DFT results

compound; system; method; remark; result
transfer of one hydrogen atom from Si2H6* to the surface, leaving SiH3SiH2*, on CoSi(100) (Co/Si-terminated, 3.4 preadsorbed CH2CHCH2/nm²); 1.17 nm² cell; harmonic transition-state theory on r²SCAN+rVV10//rev-vdW-DF2; "the same calculation in rev-vdW-DF2 missed its lab check on clean surfaces' barriers; the layer rearranges into a higher form than its reference, and a lower one may exist; the slab's lower magnetic state isn't used"; "common logarithm of the rate constant of the back reaction in s⁻¹ per site, at 300 °C and unit coverages 12.8; log₁₀ of the reaction probability per gas-surface collision at 300 °C, without blocking by the layer 0.0"
ZnF2(110) + 1 ZnF2 unit; reaction Zn(PMe3)* + PMe3(g) → Zn(PMe3)2* at the added Zn atom (originally bonded to 5 F), 1.65 nm² cell; rev-vdW-DF2//r²SCAN+rVV10; "not checked against measurements; a state may be metastable"; ΔE_rxn for the ligand-uptake step -1.10 eV
low quartz (silicon(IV) oxide); sulfur atom occupying an oxygen lattice site complexed with hydrogen at an interstitial site, net spin 1 μB at charge +2 and 0 μB at charge +1, in a metastable form at charge +1; DD-r²SCAN; "the same atoms are lower as another defect; the pair isn't bound at some charges; such barriers missed their lab check, and real ones can be far lower"; "classical hole capture barrier at charge +1 from the configuration coordinate diagram 0.10 eV; Marcus-theory energy barrier to hole capture, initial charge +1 0.08 eV"
amorphous Ga2O3; "Ga atom (bonded to 4 O and 1 H; to 5 O without the defect; 1.81 Å from the defect) at an O vacancy with one H 2.6 Å away (charge -1; as H on metal; the missing O was bonded to 4 Ga; the metals nearest to the vacant site are Ga at 1.5 Å, Ga at 1.8 Å, Ga at 2.3 Å, Ga at 2.3 Å and Ga at 3.3 Å)"; HSE06 on r²SCAN geometries; "such values missed their lab check; a learned potential made the glass; metals trap two of the electrons"; ⁷¹Ga QCC (C_Q) -13.2 MHz